Computed values

## CrInCaF6 (space group P312, No. 149)
DFT-PBEsol results
lowest optical-branch frequency at the BZ center (negative for an imaginary mode): 49.87 cm^-1

## GaBr2I (space group C2/m, No. 12), at 1 GPa
HSE06+D3 results
lowest optical-branch frequency at the BZ center (negative for an imaginary mode): 20.42 cm^-1

## TlInS (space group Cmcm)
DFT-r2SCAN results
lowest optical-branch frequency at the BZ center (negative for an imaginary mode): 27.18 cm^-1

## SrPtZnAl2 (space group I4mm)
DFT-r2SCAN results
lowest optical-branch frequency at the BZ center (negative for an imaginary mode): 93.11 cm^-1

## tetragonal WSrO4
DFT-PBEsol results
lowest optical-branch frequency at the BZ center (negative for an imaginary mode): 68.77 cm^-1
direction-averaged optical dielectric constant: 3.625
directionally averaged long-wavelength refractive index: 1.904
refractive index difference n_e − n_o: 0.015
experimental value: refractive index = 1.9157 (scheelite, single crystal, at 435.8 nm, along c, minimum deviation prism)

## Ge3SeTe2 (space group P3m1, No. 156), -1.2% biaxial strain in the (0001) plane
DFT-PBEsol results
lowest optical-branch frequency at the BZ center (negative for an imaginary mode): 63.46 cm^-1

## Sn2Ca (space group P-3m1, No. 164), +1.5% uniaxial strain along [11-20]
PET-OMat-S (machine-learned potential) results
lowest optical-branch frequency at the BZ center (negative for an imaginary mode): 118.8 cm^-1

## Sn2Cu2Ni (space group P-6m2, No. 187)
DFT-HSE06 results
lowest optical-branch frequency at the BZ center (negative for an imaginary mode): 87.28 cm^-1

## ordered Ge0.25Si0.75 (space group P3m1, No. 156)
DFT-r2SCAN results
lowest optical-branch frequency at the BZ center (negative for an imaginary mode): 94.08 cm^-1
directionally averaged lattice thermal conductivity κ_L at 300 K: 79.13 W/m·K
κ_ph(300 K) perpendicular to the c axis: 89.31 W/m·K
lattice thermal conductivity (κ_xx + κ_yy + κ_zz)/3 at 300 K with one isotope per element: 90.13 W/m·K
experimental value: Ge0.25Si0.75 (alloy, amorphous): thermal conductivity = 0.76 W/(m K) (298 K, cross-plane, sputtered film), thermal conductivity = 0.76 W/(m K) (298 K, sputtered film, out-of-plane)

## L12 Pd3V, +2.25% uniaxial strain along [111]
DFT-PBEsol results
remark: not the ground state
lowest optical-branch frequency at the BZ center (negative for an imaginary mode): 130.6 cm^-1

## Na2O (space group P42/mnm, No. 136)
PET-MAD-S 1.6 (machine-learned potential) results
lowest optical-branch frequency at the BZ center (negative for an imaginary mode): 58.17 cm^-1
directionally averaged lattice thermal conductivity κ_L at 300 K: 7.261 W/m·K
κ_ph(300 K) perpendicular to the c axis: 6.075 W/m·K
lattice thermal conductivity κ_L along c at 300 K: 9.632 W/m·K
lattice thermal conductivity (κ_xx + κ_yy + κ_zz)/3 at 300 K with one isotope per element: 7.262 W/m·K

## ScCo2Sn (space group Fm-3m)
optB86b-vdW results
lowest optical-branch frequency at the BZ center (negative for an imaginary mode): 182.4 cm^-1